First-principles data

r²SCAN gives LiSbS2 (P2/c) a formation energy of -0.73 eV/atom.
r²SCAN+D4 predicts that W2O5Cl2 (C2/m) has a formation energy of -2.03 eV/atom.
r²SCAN predicts that L12 Zr3In has a formation energy of -0.30 eV/atom.
r²SCAN predicts that Sr2BiNbO6 (R3) has a formation energy of -2.69 eV/atom.